DFT results

Calculations on Sb substituting for S in Pb2SSe (space group P4/nmm) (1 in 8) with revTPSS (remark: doubtful: the smearing may have much effect on the result) yield a total magnetization of the cell of 0.002 μB and a largest atomic spin magnetic moment of 0.000 μB.